DFT (PBEsol) predicts that Fe₂Sb₃ (R-3c) (+0.75% biaxial strain parallel to (0001)) has a volume of 18.9 Å³ per atom.